We ran HISS on Sr-site La (La_Sr) in CoSr₂B₂O₆ in C2/m, #12 (1 in 6) (remark: not the ground state) and found that its calculated gap between filled and empty levels is 2.983 eV, its net spin moment of the cell is 8 μB and its largest spin moment on one atom is 2.721 μB.
When F-site O (O_F) (site 1 of 2) in TiIn₂F₆ in C2/m, #12 (1 in 18) is calculated with HISS, the calculated gap between filled and empty levels is 1.207 eV, the net spin moment of the cell is 1 μB and the largest spin moment on one atom is 0.143 μB.
We ran PBEsol on Re substituting for Ti in TiO2-II in Pbcn (1 in 8) and found that its calculated gap between filled and empty levels is 0.215 eV.
We ran HSE06 on P substituting for Te (site 1 of 2) in W3Se2Te4 in P-6m2 (1 in 16) and found that its calculated gap between filled and empty levels is 0.000 eV.
We ran r2SCAN+D3(BJ) on Te substituting for Br in PtBr2I2 in C2/m (1 in 10) and found that its calculated gap between filled and empty levels is 0.108 eV.
When a neutral Se antisite on the Si site (Se_Si) in TiZrSi₂Se₂ in P4mm, #99 (24-atom cell) is calculated with HSE06, the calculated gap between filled and empty levels is 0.000 eV.
When Te-site As (As_Te) (site 2 of 3) in ordered Hg₀.₆Zn₀.₄Te in F222, #22 (1 in 15) is calculated with PBEsol, the calculated gap between filled and empty levels is 0.000 eV.
When S-site Cl (Cl_S) in ZnHg₂STe₂ in I4̄m2, #119 (1 in 5) is calculated with r²SCAN, the calculated gap between filled and empty levels is 0.000 eV.
When Cu-site Te (Te_Cu) in stannite-type CZTSe (1 in 8) is calculated with HSE06 (remark: doubtful: a missing or small moment may come from starting with too little spin, or none), the calculated gap between filled and empty levels is 0.000 eV.
We ran DD-r2SCANH on Se-site Ge (Ge_Se) in Ag₃NO₃Se in R3c, #161 (1 in 4) and found that its calculated gap between filled and empty levels is 1.143 eV, its net spin moment of the cell is 2 μB and its largest spin moment on one atom is 0.715 μB.
We ran PBEsol on NaCr5Se8 in C2/m (remark: doubtful: it relaxed to a cell whose proportions differ from the given one's by over 8%) and found that its calculated gap between filled and empty levels is 0.000 eV.
When Cd-site Pt (Pt_Cd) in stannite-type SnCdCu₂Te₄ (1 in 4) is calculated with HSE06, the calculated gap between filled and empty levels is 0.000 eV.
When neutral interstitial Ti (Tiᵢ) in Ti₂Mg₂CaO₇ in Imm2, #44 (24-atom cell) is calculated with PBE0 (remark: doubtful: the moment doesn't fit the electron count, so bands are partly filled on this k-mesh), the calculated gap between filled and empty levels is 0.000 eV, the net spin moment of the cell is 3 μB and the largest spin moment on one atom is 0.814 μB.
When a neutral vacancy on the Cl sublattice (V_Cl) (site 2 of 3) in Mo₂TlO₂Cl₇ in Pmmn, #59 (24-atom cell) is calculated with HSE06, the calculated gap between filled and empty levels is 0.627 eV, the net spin moment of the cell is 3 μB and the largest spin moment on one atom is 0.867 μB.
We ran LDA on S-site Se (Se_S) in In₂Ag₂STe₃ in C2, #5 (1 in 4) and found that its calculated gap between filled and empty levels is 0.065 eV.
When a neutral K vacancy in K2Te5 in C2/m (28-atom cell) is calculated with PBEsol, the calculated gap between filled and empty levels is 0.000 eV.
We ran HISS on a neutral vacancy on the Cu sublattice (V_Cu) in Ti₂CuO₅ in C2/c, #15 (32-atom cell) and found that its calculated gap between filled and empty levels is 0.765 eV, its net spin moment of the cell is 1 μB and its largest spin moment on one atom is 0.984 μB.
When Mn-site Au (Au_Mn) in MnKCO₃F in P6̄c2, #188 (1 in 6) is calculated with vdW-DF-C09 (remark: not the ground state), the calculated gap between filled and empty levels is 0.147 eV.
When Cu-site Zn (Zn_Cu) in CuSrAs in P6₃/mmc, #194 (1 in 8) is calculated with r²SCAN, the calculated gap between filled and empty levels is 0.000 eV.
We ran r²SCAN on Sn-site Cu (Cu_Sn) (site 1 of 2) in Sn₃PbTe₄ in Cmmm, #65 (1 in 12) and found that its calculated gap between filled and empty levels is 0.000 eV.
When Nb2AsP in C2 is calculated with r2SCAN+rVV10, the calculated gap between filled and empty levels is 0.000 eV.
When wurtzite-stannite SnHgAg₂S₄ is calculated with PBEsol+D3(BJ), the calculated gap between filled and empty levels is 0.109 eV.
We ran vdW-DF3-opt2 on a neutral vacancy on the Pd sublattice (V_Pd) in Pd₆AgYO₈ in Pm3̄, #200 (32-atom cell) and found that its calculated gap between filled and empty levels is 0.000 eV.
We ran r²SCAN on Cd-site Ga (Ga_Cd) in CdPb₃SSe₃ in P1, #1 (1 in 4) and found that its calculated gap between filled and empty levels is 0.000 eV.
When F-site S (S_F) (site 2 of 3) in CrK₂OF₅ in Cmcm, #63 (5% S) is calculated with r2SCAN+rVV10, the calculated gap between filled and empty levels is 0.462 eV.
When Fe substituting for Sn in Ba3Sn2O7 in I4/mmm (1 in 4) is calculated with AM05, the calculated gap between filled and empty levels is 0.025 eV.
When a neutral vacancy on the Sr sublattice (V_Sr) (site 2 of 2) in MnSr₃N₃ in Cmcm, #63 (28-atom cell) is calculated with r2SCAN+rVV10, the calculated gap between filled and empty levels is 0.000 eV.
When ordered InAs₀.₄Sb₀.₆ in Cm, #8 is calculated with PBEsol+D3(BJ), the calculated gap between filled and empty levels is 0.000 eV.
We ran HSE06 on a neutral vacancy on the O sublattice (v_O) (site 3 of 3) in VHf₃O₈ in C2/m, #12 (36-atom cell) and found that its calculated gap between filled and empty levels is 1.798 eV, its net spin moment of the cell is 5 μB and its largest spin moment on one atom is 1.623 μB.
We ran TM on Pb-site Sn (Sn_Pb) (next to 2 S and 4 Se) in ordered PbS₀.₅Se₀.₅ in Cmmm, #65 (12.5% Sn) and found that its calculated gap between filled and empty levels is 0.131 eV.
When a neutral Cu interstitial (Cuᵢ) in ZnHg₄CdS₆ in Cm, #8 (36-atom cell) is calculated with TM, the calculated gap between filled and empty levels is 0.000 eV.
We ran LDA on a neutral H interstitial (Hᵢ) in SnSr₂I₆ in R3̄m, #166 (36-atom cell) and found that its calculated gap between filled and empty levels is 0.562 eV.